Computed values

When decomposition of adsorbed Al(C2H5)3 to adsorbed Al(C2H5)2 and adsorbed C2H5 on Al/Ni-terminated NiAl(110) is calculated with optB88-vdW//rev-vdW-DF2 (remark: the same calculation in rev-vdW-DF2 missed its lab check), the activation energy from the adsorbed reactant is 0.27 eV and the transition-state energy referenced to the vapour-phase reactant is -0.98 eV.
When Si0.5Ge0.5(100)-(2×1) with Cl-capped dimers (one Cl per dimer atom) and adsorbed F2 (intact molecule, surface coverage 0.82 nm^-2) is calculated with r²SCAN+rVV10 (remark: one random arrangement of the alloy; at best metastable, as a reacted form is lower in r2SCAN+rVV10), the adsorption-induced deformation energy of the surface is 0.00 eV, the deformation energy of the adsorbate is 0.01 eV, the interaction energy between the distorted adsorbate and distorted surface is -0.16 eV, the adsorption energy contribution from nonlocal vdW correlation is -0.08 eV, the change in zero-point energy upon adsorption is 0.01 eV and the highest normal-mode wavenumber of the adsorbate in the harmonic approximation is 865 cm-1.
We ran one-shot HSE06 on r²SCAN+rVV10 orbitals and geometries on a (10-10)-cut slab of B4 (wurtzite, P63mc) AlN with 6 cationic layers and vacuum on both sides (2×1 supercell, 1 NH3 adsorbed on each surface per 31 Å² cell) (remark: not checked against measurements) and found that its surface energy σ (mean of both faces, relative to the crystal and free NH3 at 0 K) is 1.1 J m-2, its 0 K formation energy E_form relative to wurtzite bulk (P63mc) and NH3(g) is 182.1 meV per cation and its E_ads per NH3 on the clean slab (negative if exothermic) is -2.366 eV.
We ran PBEsol on r²SCAN+rVV10 geometries on N-doped 180° (010) domain wall (N on the O site) in the polar orthorhombic Pca2_1 phase of Hf0.5Zr0.5O2 (sign change of the tetragonal order parameter at a locally Pbca wall, polar sheets in register, layer-by-layer cation order along c, charge -1 defect at (x, y, z) = (0.25, 0.25, 0.25) of the nonpolar parent cell, 4-fold O site, one every 53 Å² of wall, O crosses the metal plane during wall migration) (remark: not checked against measurements) and found that its DW migration barrier, defect-free, same wall area is 0.729 eV.
When a C atom (bonded to 3 H and C; 2.2 Å above the adsorbate-free surface's top heavy atom) of intact adsorbed iPrOH on dehydrated a-SiO2 (strained, exposed Si sites, 1.4 free OH nm⁻²) (surface coverage 0.69 nm⁻²) is calculated with HSE06 ΔSCF on r²SCAN+rVV10 geometries (remark: its lab check passed, but had no case like this; one small patch, and a learned potential made the glass; the surface is metastable, as it has a lower form; at best metastable, as a reacted form is lower), the carbon 1s ionisation energy referred to the adsorbate-free surface's vacuum level after calibration against a single measured line is 292.00 eV.
We ran r²SCAN+rVV10 on Nd-substituted polar orthorhombic Hf0.5Zr0.5O2 with Nd on 18.8% of cation sites and 4.69% of the O sites vacant to compensate it (σ = 0, Hf13Zr13Nd6O61 SQS (one configuration), homogeneous P reversal through P4_2/nmc) (remark: not checked against measurements; the polar phase is strongly distorted; the tetragonal structure is distorted; the reversed state isn't stable) and found that its E_b to reach the tetragonal phase is 6.0 meV per formula unit.
When the 24 Ga atoms in InGaZnO4 with an amorphous structure (defect-free, melt-quenched sample 7) is calculated with DFT (r2SCAN) (remark: such values missed their lab check; a learned potential made the glass), the ⁷¹Ga C_Q magnitude averaged over all sites is 14.4 MHz, the average magnitude of C_Q(⁷¹Ga) for the 15 Ga atoms bonded to 4 O is 13.6 MHz and the average magnitude of C_Q(⁷¹Ga) for the 8 Ga atoms bonded to 5 O is 16.0 MHz.
We ran binary-encounter-Bethe (BEB) theory on Hartree-Fock orbitals with an ωB97M-V threshold on gaseous SnH2F (name: fluorodihydridotin) and found that its σ_max (total electron-impact ionization) is 5.35 Å².
When the gas-phase dissociative electron attachment e⁻ + MoMe(CO) → Mo(CO)⁻ + CH3 is calculated with PBE0-D3(BJ)//ωB97X-D3(BJ) (remark: not checked against measurements; a ground state's spin is unsure), the thermodynamic energy threshold E_thr at 0 K is 1.80 eV.
When 3C-SiC (F-43m) with N on 0.926% of the C sites (4.5×10²⁰ cm⁻³) (periodic array of neutral dopants, at the undoped r2SCAN lattice, no spin-orbit coupling) is calculated with DFT (r2SCAN) (remark: not checked against measurements), the rms electron–defect scattering matrix element of the dopant multiplied by supercell volume Ω, for q = 1.44 Å⁻¹ at 0.00 eV from the conduction band edge is 44 eV Å³.
When gaseous AsOF (name: fluorooxoarsenic) is calculated with B2GP-PLYP-D3(BJ)//ωB97X-D3(BJ) (remark: not checked against measurements), the vertical ionization energy is 11.86 eV, the adiabatic IE is 11.43 eV, the electron affinity at the fixed neutral geometry is 0.98 eV, the electron affinity (adiabatic) is 1.26 eV and the anion vertical electron detachment energy (VEDE) is 1.37 eV.
We ran r²SCAN+rVV10//rev-vdW-DF2 on the NH(a) → H(a) + N(a) dissociation step on the Al-terminated Al3Ti(110) facet (remark: not checked against measurements) and found that its ΔE of reaction with adsorbates at infinite separation is 0.50 eV.
When a Si atom (in C3H9Si; bonded to 3 C, and to Co of the surface) of reacted SiHMe3 (split into C3H9Si (on Co) and H (on Co and Si)) on bare CoSi2(111), ending in a Si-Co-Si trilayer (coverage 0.91 per nm²) is calculated with RPBE ΔSCF on r²SCAN+rVV10 geometries (remark: not checked against measurements; other products may be lower), the core-level Si 2p3/2 binding-energy shift (relative to Si bonded to H and 3 C in gaseous SiHMe3, after adding the adsorbate-free surface's work function) is -1.59 eV.
When the aqueous cleavage of the In-O bond of In(OH)2(H2O)-OZn(OH)(H2O)2 (a cluster model of an oxide of In, Ga, Zn or Sn, such as IGZO or ITO) by H3PO4 (explicit solvation by 3 further H2O, 1 mol dm⁻³ etchant, mechanism in which the metal first coordinates the new ligand) is calculated with r²SCAN-D4/SMD//B3LYP-D4 (remark: this method missed its lab check; includes the metal's uptake of water; the metal may hold too few waters; forms with a further bridge, which can be much lower, were left out), the Gibbs free energy of association of the separated reactants into the reactant complex at 25 °C is -62.4 kJ/mol, the Gibbs free energy of the first transition state (In-O bond formation) relative to the separated reactants at 25 °C is -35.4 kJ/mol, the Gibbs energy change at 25 °C from the separated reactants to the first intermediate (bond uncleaved, metal bearing a new group other than water) is -79.4 kJ/mol, the Gibbs free energy change at 25 °C from the separated reactants to the second intermediate, with the bond intact and a new non-water ligand on the metal center is -69.6 kJ/mol, the G(TS3, In-O breaking) − ΣG(isolated reactants) at 25 °C is -56.3 kJ/mol and the Gibbs free energy change from the separated reactants to the product complex at 25 °C is -65.1 kJ/mol.
When the gas-phase reaction SbH2(NEtMe) → SbH2 + NEtMe is calculated with a collision-limit estimate on ωB97M(2)//PBE0-D3(BJ) (remark: not checked against measurements), the maximum possible log10 k∞ at 200 °C, k∞ in s⁻¹ is -4.2, the maximum possible log10 k∞ at 300 °C, k∞ in s⁻¹ is -0.2 and the maximum possible log10 k∞ at 400 °C, k∞ in s⁻¹ is 2.6.
When gaseous Ge(NMe2)2⁺ (doublet, cation of: bis(dimethylamido)germanium) is calculated with ωB97X-D3(BJ), the net atomic charge of germanium in the Hirshfeld scheme is 0.43 e, the minimum Hirshfeld charge of any NMe2 ligand is 0.11 e, the highest sum of Hirshfeld atomic charges within one dimethylamido ligand is 0.45 e, the Hirshfeld spin population on the Ge atom is 0.05, the minimum Hirshfeld spin population on a single dimethylamido ligand is 0.04 and the maximum Hirshfeld spin population on a single dimethylamido ligand is 0.91.
We ran r²SCAN-D4//PBE0-D3(BJ) on the gas-phase reaction ZnCl(OEt) → ZnHCl + MeCHO (remark: not checked against measurements) and found that its enthalpy of activation at 298 K (one step) is 129.9 kJ/mol.
When the Ti(CH2)Cl3* → TiCl3* + CH2* reaction on aluminum-terminated γ-TiAl(110) is calculated with optB88-vdW//rev-vdW-DF2 (remark: this method puts whole depositions too far uphill), the ΔE of reaction with adsorbates at infinite separation is -0.24 eV.
When Be on Si's site in 4H-SiC (P63mc) (on the hexagonal site of Si, net spin 2 μB at charge 0 and 1 μB at charge -1) is calculated with DD-r²SCAN (remark: the spin is unsure; such values missed their lab check), the accepting-mode phonon energy ħΩ for charge state 0, along the 0/-1 configuration coordinate is 48 meV, the Franck–Condon shift d_FC in charge state -1, from the geometry of charge state 0 is 0.55 eV, the Huang–Rhys S of the final charge state -1 after a vertical transition at the geometry of charge state 0 is 6.8 and the accepting-mode phonon energy ħΩ for charge state -1, along the 0/-1 configuration coordinate is 76 meV.
We ran transition-state theory on ωB97M-V//r²SCAN+rVV10 with a CCSD(T) cluster correction on the reaction H* + H* → H2(g) (recombinative desorption; both atoms leave one Ge atom) with both atoms from the first of two neighbouring top atoms that aren't dimerised (GeH-H and GeH-H) on H-covered Ge(001)-2×1, strained by −1.5% in its plane (2.48 nm² cell) (remark: r2SCAN+rVV10 missed its lab check on barriers) and found that its common logarithm of the reaction rate constant over the barrier (s⁻¹) at T = 300 °C is -1.8, its common logarithm of the reaction rate constant over the barrier (s⁻¹) at T = 400 °C is 0.5 and its common logarithm of the reaction rate constant over the barrier (s⁻¹) at T = 500 °C is 2.2.
When the gas-phase electron-impact dissociative ionization e + SnHF2 → SnHF⁺ + F + 2e is calculated with ωB97M-V//ωB97X-D3(BJ) (remark: not checked against measurements), the thermodynamic energy threshold E_thr at 0 K is 12.85 eV.
We ran CCSD(T)//ωB97X-D3(BJ) on the gas-phase dissociative electron attachment e⁻ + c-C4F6 → C4F5 (SMILES F[C]1C(F)=C(F)C1(F)F) + F⁻ (parent molecule: hexafluorocyclobutene) (remark: not checked against measurements) and found that its thermodynamic energy threshold E_thr at 0 K is 1.63 eV.
When an O2_i molecule in a-In-Ga-Zn-O at an In:Ga:Zn atomic ratio of 1:4:1 (site beside a cavity, triplet O2 when q = 0, no metal–O bond at either end, n-type limit with E_F at the CBM, vs. O2 gas) is calculated with DD-PBE0 (remark: a learned potential made the glass; not checked against measurements, and a related check on crystals missed; without dispersion; one site in one model), the energy required to form the defect in charge state 0 is 1.35 eV, the energy required to form the defect in charge state -1 is 0.17 eV and the energy required to form the defect in charge state -2 is -1.05 eV.
We ran B2GP-PLYP-D3(BJ)//ωB97X-D3(BJ) on the gas-phase dissociative ionization e⁻ + Si(NMe2)3(OEt) → Si(NMe2)3 + OEt⁺ (rearranged) + 2 e⁻ (remark: not checked against measurements) and found that its thermodynamic energy threshold E_thr at 0 K is 11.46 eV.